According to r²SCAN molecular dynamics, the recoil ejection of SiI from the surface of Si(100)-(2×1), with one H on each dimer atom, then modified (H replaced by I: 0.8 per nm²) (kick along the outward normal to the group SiI as a whole, which has 3 Si-Si bonds to the surface and whose Si lies 2.29 Å below the highest atom, 1.18 nm² cell at 0 K, one trajectory after a recoil of 33.0 eV) has an atomic-sphere magnetic moment of the SiI group at t = 8.33 fs of 0.00 μB, an atomic-sphere magnetic moment of the SiI group at t = 16.8 fs of 0.00 μB, an atomic-sphere magnetic moment of the SiI group at t = 25.36 fs of 0.00 μB, an atomic-sphere magnetic moment of the SiI group at t = 34.02 fs of 0.00 μB, an atomic-sphere magnetic moment of the SiI group at t = 42.8 fs of 0.00 μB and an atomic-sphere magnetic moment of the SiI group at t = 51.72 fs of 0.00 μB.